* (110) Ti4Ru5Ga surface [P4/mmm], slab thickness = 8.6 Å: DFT (r2SCAN) specific surface energy 2.67 J m-2
* Ti3RhPt2 [P4/mmm], (110) surface, 8.0 Å film: HISS (remark: doubtful: it includes the strain energy of another functional's geometry) specific surface energy 2.23 J m-2
* V5Mo [C2/m], (100) surface, 11.0 Å film: r2SCAN+rVV10 specific surface energy 3.31 J m-2
* SrBeSbH [P3m1], (11-20) surface, 12.6 Å film: MS-PBEl (remark: doubtful: it includes the strain energy of another functional's geometry) specific surface energy 0.66 J m-2
* Pb3SeTe2 [Immm], (001) surface, 13.4 Å film: WC (remark: doubtful: it includes the strain energy of another functional's geometry) specific surface energy 0.36 J m-2
* (001) ordered Mg0.5Hg0.5O surface [C2/c], slab thickness = 8.0 Å: DFT (LDA) (remark: doubtful: it includes the strain energy of another functional's geometry) specific surface energy 0.52 J m-2
* (110) TiRu5Si4 surface [P4/mmm], slab thickness = 4.2 Å: hybrid DFT (HSE06) (remark: doubtful: it includes the strain energy of another functional's geometry) specific surface energy 2.23 J m-2
* IrPd3As8 [R-3], (0001) surface, 6.9 Å film: DFT (PBEsol) (remark: doubtful: the cells may differ in a second way, such as a distortion that only some of them made, so their differences needn't come from the stated change) specific surface energy 1.40 J m-2